Calculated properties

r²SCAN predicts that PtCoSe4 (No. 12) (remark: doubtful: it includes the strain energy of another functional's geometry) has an E_f of -0.37 eV atom⁻¹.

rev-vdW-DF2 predicts that MnBi2AlO6 (R3) (remark: doubtful: it includes the strain energy of another functional's geometry) has an E_f of -1.92 eV atom⁻¹.

MS-B86bl gives HgSn2CdSe4 (No. 10) (remark: doubtful: it includes the strain energy of another functional's geometry) an E_f of -0.26 eV atom⁻¹.

GGA-PBEsol gives Ti6HfAl (P-6m2) an E_f of -0.07 eV atom⁻¹.